Computed values

1. Be1 Mg1 O2 (space group I$\bar{4}$2d): DFT (LDA) bulk modulus 168 GPa
2. Cu3 Mg2 Pd1 (space group R$\bar{3}$m): PET-OMat-S (machine-learned potential) bulk modulus 99 GPa
3. B4 Hf1 N4 Zr7 (space group Cm): PET-OMat-S (machine-learned potential) bulk modulus 197 GPa
4. Be1 Ca1 H1 P1 (space group P3m1): DFT (r2SCAN) bulk modulus 74 GPa
5. Pb4H6Cl10Si4 (space group P-1): rVV10 bulk modulus 9 GPa
6. Ir3Ge (space group Pm-3m), on the lattice of Ni3Ge: DFT-PBEsol bulk modulus 955 GPa
7. LaIr2In2 (space group I4/mmm): hybrid DFT (HSE06) bulk modulus 111 GPa
8. Cd1 Mg5 (space group Amm2), in the unit cell of Mg$_{5}$In: DFT (r2SCAN) bulk modulus 38 GPa